DFT results

We ran r2SCAN+U on Ca₃Co₃As₄O₁₆ (P2₁/c) and found that its conduction-band effective mass is 3.80 mₑ.

When Te₃SeO₈ (P1̄) is calculated with DFT (r2SCAN), the r2SCAN gap without SOC is 3.23 eV.

We ran DFT (r2SCAN) on LaAg4In (F-43m) and found that its formation enthalpy is -0.29 eV atom⁻¹.

When Bi2ZnF12 (P-1) is calculated with r2SCAN+rVV10, the elastic constant C45 is -3.1 GPa, the elastic constant C46 is -1.4 GPa and the elastic constant C56 is -4.7 GPa.